Computed values

With PBE0-D3(BJ)//ωB97X-D3(BJ), we obtain for the gas-phase dissociative ionization of the Fe(CO)<sub>3</sub>–pyridine complex to Fe(CO)<sub>3</sub>⁺, free neutral pyridine and 2 electrons (py: pyridine) (remark: not checked against measurements) a 0 K thermochemical threshold energy of 8.43 eV.